{"formula": "HfAuAl intermetallic", "sg": "P6̄m2, no. 187", "case": "(112̄0) facet, 6.6 Å thick layer", "xc": "PBEsol", "E_vac − E_F [eV]": 4.55}
{"formula": "vanadium germanide V₇Ge", "sg": "I4/mmm, no. 139", "case": "(100) facet, 8.4 Å thick layer", "xc": "PET-MAD-S 1.6 (machine-learned potential)", "surface formation energy [J/m²]": 2.54}
{"formula": "yttrium gold telluride Y₅AuTe₄", "sg": "I4/m, no. 87", "xc": "PBEsol", "wavenumber of the lowest-lying optical phonon at the Brillouin zone centre (negative if imaginary) [cm-1]": 54.58}
{"formula": "zirconium titanium telluride ZrTi₃Te₈", "case": "As_Te (next to 3 Ti) in a sheet, 1 out of 24", "xc": "r2SCAN+rVV10", "remark": "doubtful", "E_vac − E_F [eV]": 5.27}
{"formula": "tantalum niobium carbide Ta₅Nb₂C₇", "sg": "R3̄m, no. 166", "case": "B_C (site 2 of 4), doped with 4.76% boron", "xc": "r²SCAN", "lattice parameter along the a axis [Å]": 3.164, "lattice parameter c [Å]": 54.23, "average of the 6 shortest interatomic distances from the doping site [Å]": 2.246, "ΔV/V (per-atom volumes) [%]": 0.389}
{"formula": "LaYInGa intermetallic", "sg": "F4̄3m, no. 216", "case": "(110) facet, 5.3 Å thick layer", "xc": "PBEsol", "density of states within about 0.2 eV of the Fermi energy [states/eV per atom]": 1.045}
{"formula": "MgScSe2", "sg": "P-3m1", "case": "neutral Sc interstitial, 36-atom cell, from the pure elements", "xc": "PET-OMAD-S (machine-learned potential)", "E_f [eV]": 3.26}
{"formula": "Mn₃Co₄Pt intermetallic", "sg": "P4̄m2, no. 115", "case": "Ga_Co (site 3 of 3), 1 out of 16", "xc": "PBEsol", "remark": "doubtful", "density of states within about 0.4 eV of the Fermi energy [states/eV per atom]": 1.182, "spin polarization near the Fermi level [%]": -31.32, "net spin magnetic moment per cell [μB]": 5.063, "max. atomic spin moment m_s [μB]": 2.807}
{"formula": "chromium gallium carbide Cr₂GaC", "sg": "R3̄m, no. 166", "xc": "SevenNet-0 (machine-learned potential)", "C44 [GPa]": 40.01, "Hill-averaged Poisson ratio": 0.374, "longitudinal sound speed in the polycrystalline material [km/s]": 5.408, "aggregate shear-wave velocity V_S [km/s]": 2.428, "Debye temperature from elastic constants [K]": 364.4}
{"formula": "Ir4Ni5", "sg": "I4/mmm", "case": "(110) surface, 22.0 Å film", "xc": "r²SCAN", "⟨d_NN⟩ [Å]": 2.555, "slab thickness d between the centres of the outermost atoms [Å]": 20.08, "smallest interatomic separation [Å]": 2.510}
{"formula": "CoCu₂Al intermetallic", "sg": "C2/m, no. 12", "case": "(010) facet, 4.0 Å thick layer", "xc": "r²SCAN", "spin polarization near the Fermi level [%]": -2.14, "max. atomic spin moment m_s [μB]": 1.765}
{"formula": "Ta₄FePt intermetallic", "sg": "P4/mcc, no. 124", "case": "neutral Pt_Ta, calculated in a cell of 24 atoms", "xc": "r²SCAN", "density of states within about 0.4 eV of the Fermi energy [states/eV per atom]": 0.821}